First-principles data

[r2SCAN+rVV10] methylated amorphous SiO2 (a model of SiOCH), with 2.8 Si-CH3 and 1.4 OH per nm², reaction [C4H12NSi]* + CoCp(CO)2 → [C4H12NSi]Co(C5H5)(CO)* + CO (CoCp(CO)2 = dicarbonyl(cyclopentadienyl)cobalt) at a full inhibitor layer of bis(dimethylamino)dimethylsilane (bound by SiMe2(NMe2)2 + H* → SiC4H12N* + C2H7N; 0.7 per nm²), 1.45 nm² cell (remark: not checked against measurements; one patch of a glass that a learned potential made; the slab may have a lower form): transition-state energy (relative to the separated reactants) = 1.21 eV, activation barrier (from the adsorbed state) = 1.77 eV, reaction energy (from the separated reactants to the adsorbed products) = 1.16 eV, reaction energy (from the separated reactants to the separated products) = 1.19 eV